According to r²SCAN+U, Fe3BaCsF12 (C2/c, #15) has an electron density of states mass of 25 m_e, an effective density of conduction states at 300 K of 3.1e+21 per cm³, a distance to the next conduction band of its spin of 0.00 eV, a hole mass of 28 m_e, a hole density of states mass of 13 m_e and an effective density of valence states at 300 K of 1.2e+21 per cm³.
According to r²SCAN+U, U3CrRb2O12 (R-3m, #166) has an electron density of states mass of 9.2 m_e, an effective density of conduction states at 300 K of 7e+20 per cm³, a distance to the next conduction band of its spin of 1.33 eV, a distance to the conduction bottom of the other spin of 1.36 eV, a hole mass of 2.8 m_e and a hole density of states mass of 3.0 m_e.